DFT results

At the r2SCAN+rVV10 level, K2MnHf3S8 (R3m) shows an electron mass m* in the basal (ab) plane of 0.66 m0 and a c-axis electron effective mass of 10 m0.
At the r2SCAN+rVV10 level, monoclinic HfHo2Rb2S6 (No. 12) shows an electron effective mass along [010] of 0.38 m0, a CB effective mass me* at 15° from the a* direction of 0.81 m0 and an electron effective mass along a direction 15° from [001] of 1.6 m0.
According to r2SCAN+rVV10, NaGa(NH2)4 (P21/c) has a CB effective mass me* at 2° from the a* direction of 0.43 m0, an electron effective mass along a direction 2° from [001] of 0.44 m0 and an electron effective mass along [010] of 0.47 m0.
According to r2SCAN, monoclinic Zn3Rb2F8 (No. 12) has an electron effective mass along [010] of 0.51 m0, a c-axis electron effective mass of 0.52 m0 and a me* (⊥ bc) of 0.61 m0.
According to r2SCAN+rVV10, triclinic C30H28Cl2N4O2Pt (No. 2) has an electron effective mass at 4° from [1−10] of 3.4 m0 and a me* (9° from c*) of 28 m0.
According to r2SCAN+rVV10, monoclinic PaTl2I4Br2 (No. 12) has an electron effective mass along [010] of 3.9 m0, a me* (10° from c*) of 5.3 m0 and an electron mass 10° off the a-axis of 12 m0.
According to r2SCAN+rVV10, triclinic OsPbLi2Cl8 (No. 2) has a c-axis electron effective mass of 4.2 m0 and an electron effective mass at 22° from the normal to the ac plane of 44 m0.
According to r2SCAN+rVV10, monoclinic C6H4Cl3N (No. 4) has an electron effective mass along [010] of 2.6 m0 and a me* (16° from c*) of 40 m0.